Q: What does r2SCAN+rVV10 give for the etch step SF4(g) → F (on 1 Ga) + SF3 (on 1 Ga and 1 N) (SF4 breaking its S-F bond) on bare GaN(10-10) slab (0.99 nm² cell)?
A: The highest occupied level of the slab (before the step, relative to vacuum) is -5.87 eV, the lowest unoccupied level of the slab (before the step, relative to vacuum) is -3.95 eV and the change in the cell's outward dipole (with the products adsorbed, from the surface before the step) is -0.55 e Å.

Q: What does r2SCAN+rVV10 give for the etch step (*Si)SiF3 + HF(g) + H2O(g) → *SiH + H2O(g) + SiF4(g) (HF breaking the last Si-Si back bond, with H2O as the proton's relay; once the site has reacted with 2 HF) on Si0.5Ge0.5(100)-(2×1):H (one H per dimer atom) (at the Si that starts bonded to F at 1.58, F at 1.59, F at 1.59 and Si at 2.33 Å, whose 2.33 Å bond breaks, 1.22 nm² cell) (remark: its k-points omit Γ, so the gap may be too wide; may include the relief of strain in an etched pit; one random arrangement of the alloy)?
A: The highest occupied level of the slab (after the step, with any gaseous product gone, relative to vacuum) is -5.07 eV and the lowest unoccupied level of the slab (after the step, with any gaseous product gone, relative to vacuum) is -3.25 eV.

Q: What does r2SCAN+rVV10 give for the etch step (*O)3Si(CH3) + HF(g) + HF(g) → (*O)2SiF(CH3) + *OH + HF(g) (HF breaking the Si-O back bond, with a second HF as the proton's relay) on a-SiO2 (4.1 Si-CH3/nm²) (at the Si that starts bonded to O at 1.61, O at 1.64, O at 1.66 and C at 1.84 Å, whose 1.66 Å bond breaks, 1.45 nm² cell) (remark: may include the release of crowding strain; one patch of a glass that a learned potential made; one site of one small amorphous model)?
A: The highest occupied level of the slab (after the step, with any gaseous product gone, relative to vacuum) is -7.00 eV, the lowest unoccupied level of the slab (after the step, with any gaseous product gone, relative to vacuum) is -1.05 eV and the change in the cell's outward dipole (after the step, with any gaseous product gone, from the surface before the step) is 0.05 e Å.

Task: estimate the r2SCAN+rVV10 result for the etch step (*N)2(*NH)SiF + HF(g) → (*N)2SiF2 + *NH2 (HF breaking the Si-N back bond (to *NH), with a neighbouring group of the surface as the proton's relay) on a-Si3N4 with 4.3 NH2/nm² and 4.3 NH/nm² (at the Si that starts bonded to F at 1.61, N at 1.70, N at 1.78 and N at 1.82 Å, whose 1.70 Å bond breaks, 1.16 nm² cell) (remark: one patch of a glass that a learned potential made; one site of one small amorphous model; the surface is metastable, as it has a lower form).
Answer: highest occupied level of the slab (before the step, relative to vacuum) -4.75 eV and lowest unoccupied level of the slab (before the step, relative to vacuum) -0.89 eV

Q: What does HSE06//r2SCAN+rVV10 give for amorphous HfO2 with 6.7 OH per nm², after replacing 6.7 OH per nm² by Br (1.20 nm² cell) (remark: a rebuilt layer, which a real surface needn't reach; one patch of a glass that a learned potential made)?
A: The highest occupied level of the slab (relative to vacuum) is -8.03 eV and the lowest unoccupied level of the slab (relative to vacuum) is -3.26 eV.

Task: estimate the r2SCAN+rVV10 result for the etch step (*Si)2(*SiH)CH + F2(g) → (*Si)2CHF + *SiHF (F2 breaking the C-Si dimer bond; C in place of the reacting Si atom) on Si(100)-2×1 with the dangling bond of every dimer atom saturated by one H (1.18 nm² cell) (remark: its k-points omit Γ, so the gap may be too wide; the product probably lies well above its usual form).
Answer: highest occupied level of the slab (after the step, with any gaseous product gone, relative to vacuum) -5.38 eV and lowest unoccupied level of the slab (after the step, with any gaseous product gone, relative to vacuum) -3.67 eV

Task: estimate the r2SCAN+rVV10 result for the etch step SF4(g) → 2 F (each on 1 Al) + SF2 (on 1 N) (SF4 breaking its S-F bond) on bare AlN(10-10) slab (0.93 nm² cell).
Answer: highest occupied level of the slab (before the step, relative to vacuum) -5.84 eV, lowest unoccupied level of the slab (before the step, relative to vacuum) -2.73 eV and change in the cell's outward dipole (with the products adsorbed, from the surface before the step) -0.45 e Å

Q: What does r2SCAN+rVV10 give for the clean (111) surface of Cu2O (1.24 nm² cell)?
A: The highest occupied level of the slab (relative to vacuum) is -5.03 eV and the lowest unoccupied level of the slab (relative to vacuum) is -4.17 eV.